Formula, Space group, System, Method, Remark, Isotropic ⁵⁵Mn HFC a_iso [MHz], Dipolar part T of the ⁵⁵Mn hyperfine interaction (A∥ = a_iso + 2T) [MHz]
wurtzite gallium nitride, #186, "complex of a nitrogen self-interstitial and gallium-site manganese, charge -1, spin 2, about Cs symmetry, nucleus: Mn with 5 N at 1.92 to 2.12 Å, part of the defect and with the most spin", r2SCAN on HSE06 geometries, "transition-metal guests' couplings missed their lab check; the orbital term is left out, and may be large", -75.7, 21.9